Simulation summary

## W-for-Si substitution at the (110) twin interface in MnP-type NiSi, Si substitutional site, 1.0 Å off the boundary plane, 1 solute/0.68 nm²
r2SCAN results
remark: not checked against measurements
E<sub>seg</sub> relative to a substitutional site in bulk NiSi (negative if bound): -0.60 eV

## Cl substituting for Ni at the coincidence interface of Pnma NiSi(010) with Ta-terminated WC-type TaN(0001), one solute per 1.42 nm² of interface, lattice-matched at 5:19 surface cells with a 7.4° twist, mismatch strain of 3.5% and -3% taken up by TaN
RPBE results
remark: not checked against measurements; an idealized interface, with no sites tried inside the TaN
E<sub>seg</sub>,min (from a substitutional site in bulk NiSi, negative if bound): -2.89 eV